DFT results

A freestanding (111) thin film (t = 0.74 nm) of nickel monoaluminide (space group Pm-3m) (9 atomic layers, both faces Al-terminated, with 7.1 O atoms/nm² adsorbed in an ordered layer on the top face) was studied in DFT (r2SCAN), where its adsorbate height h_O measured from the film's topmost atom equals 0.35 angstrom, its shortest O–Al adsorbate–substrate distance equals 1.88 angstrom and its shortest O–Ni adsorbate–substrate distance equals 1.99 angstrom.
Within DFT (r2SCAN), a freestanding (111) thin film (t = 1.89 nm) of scandium trialuminide (space group Pm-3m) (8 atomic layers, with 3.5 O atoms/nm² adsorbed in an ordered layer on the top face) is found to have an adsorbate height h_O measured from the film's topmost atom of 0.76 angstrom, a shortest O–Al adsorbate–substrate distance of 1.82 angstrom and a shortest O–Sc adsorbate–substrate distance of 2.04 angstrom.
A freestanding (110) thin film (t = 0.7 nm) of tantalum (space group Im-3m) (3 atomic layers, with 6.5 O atoms/nm² adsorbed in an ordered layer on the top face) was studied in DFT (r2SCAN), where its adsorbate height h_O measured from the film's topmost atom equals 1.08 angstrom and its shortest O–Ta adsorbate–substrate distance equals 2.01 angstrom.
Within DFT (r2SCAN), a freestanding (110) thin film (t = 0.76 nm) of copper (space group Fm-3m) (6 atomic layers, with 5.5 O atoms/nm² adsorbed in an ordered layer on the top face) is found to have an adsorbate height h_O measured from the film's topmost atom of 0.72 angstrom and a shortest O–Cu adsorbate–substrate distance of 1.84 angstrom.